crystal; symmetry; functional; remark; result
monoclinic UFeZn2; P2_1/m; r2SCAN; -; "density 10.72 g/cc; ΔE vs. competing phases -3 meV per atom; E_coh 3.37 eV/atom; total DOS at the Fermi energy 0.37 per eV per atom"
YSc2Te; Pnma; r2SCAN; the magnetic order is undecided; "site magnetic moment (max.) 0.35 Bohr magnetons; volume magnetization μ0M 0.02 T; magnitude of the spin polarization at the Fermi level 2 %"
orthorhombic MnAg20Au15; Pmm2; r2SCAN; -; "G 28 GPa; E 77 GPa"
hexagonal GdPdPb (11-21); P-62m; r2SCAN; -; surface energy 0.91 J/m2